First-principles data

- ZrN (space group Fm-3m), shear plane (110), shear direction [1-10], constant isotropic confining pressure 4 GPa, all other stresses relaxed, stress and strain zeroed after pressurization: r²SCAN stiffness of the softest long-wavelength acoustic wave (at 10.5% shear strain) 85.6 GPa
- TaAl3 (space group I4/mmm), D022, uniaxial [100] tension under a fixed hydrostatic tension of 2 GPa, all other stress components relaxed, stress and strain taken as increments from the hydrostatic state: r²SCAN stiffness of the softest long-wavelength acoustic wave (at 10% tensile strain) 43.2 GPa, stiffness of the softest long-wavelength acoustic wave (at 12.5% tensile strain) 24.1 GPa
- Ti2AlC (space group P6_3/mmc), MAX-phase structure under uniaxial tensile stress along [10-10], lateral and shear stresses relaxed to zero: r²SCAN (remark: past the first instability in r2SCAN) stiffness of the softest long-wavelength acoustic wave (at 15% tensile strain) 43.9 GPa, stiffness of the softest long-wavelength acoustic wave (at 17.5% tensile strain) 22.2 GPa
- Si (space group P6_3/mmc), hexagonal-diamond structure, in shear on (10-10) along [-12-10], other stresses relaxed: r²SCAN stiffness of the softest long-wavelength acoustic wave (at 21% shear strain) 10.7 GPa
- GeTe (space group R3m), polar rhombohedral phase, (11-20)[-1101] shear, remaining stresses relaxed: r²SCAN (remark: the structure may change to another form before the highest stress) stiffness of the softest long-wavelength acoustic wave (at 10.5% shear strain) 1.1 GPa
- Si2N2O (space group Cmc2_1), sinoite, axes with c < b < a, shearing (001) in [110], with the rest of the stress tensor relaxed: r²SCAN stiffness of the softest long-wavelength acoustic wave (at 26.2% shear strain) 46.6 GPa
- CdTe (space group F-43m), tensile loading in the [221] direction, uniaxial stress state: r²SCAN stiffness of the softest long-wavelength acoustic wave (at 17.5% tensile strain) 1.0 GPa
- MgF2 (space group P42/mnm), rutile-type structure, in tension along [001], other stresses relaxed: r²SCAN (remark: past the first instability in r2SCAN) stiffness of the softest long-wavelength acoustic wave (at 20% tensile strain) 10.4 GPa, stiffness of the softest long-wavelength acoustic wave (at 22.5% tensile strain) -9.9 GPa, stiffness of the softest long-wavelength acoustic wave (at 25% tensile strain) -44.0 GPa
- Sn (space group I41/amd), white-tin-type structure, in shear on (110) along [001], other stresses relaxed: r²SCAN stiffness of the softest long-wavelength acoustic wave (at 7% shear strain) 6.1 GPa